Simulation summary

## tetragonal TaGdNaKO₅ in P4/nmm
DFT (r2SCAN) results
number of electrons in occupied 5d states per Ta atom: 2.5
centre of gravity of the occupied Ta 5d states with respect to the top of the valence band: -3.75 eV
number of electrons in occupied 2p states per O atom: 5.0
centre of gravity of the occupied O 2p states with respect to the top of the valence band: -2.40 eV

## orthorhombic Ti₃NTe in Cmcm
DFT (r2SCAN) results
number of electrons in occupied 5p states per Te atom: 4.4
DOS-weighted average of E − E_F over occupied Te 5p states: -5.22 eV

## La2Ru2Ga in C2/c
DFT (r2SCAN) results
number of electrons in occupied 4s states per Ga atom: 1.2
DOS-weighted average of E − E_F over occupied Ga 4s states: -6.66 eV
number of electrons in occupied 4p states per Ga atom: 2.0
DOS-weighted average of E − E_F over occupied Ga 4p states: -2.44 eV

## hexagonal SnAg₂La in P6₃/mmc
DFT (r2SCAN) results
number of electrons in occupied 5s states per Sn atom: 1.5
DOS-weighted average of E − E_F over occupied Sn 5s states: -7.31 eV
number of electrons in occupied 5p states per Sn atom: 3.2
DOS-weighted average of E − E_F over occupied Sn 5p states: -2.06 eV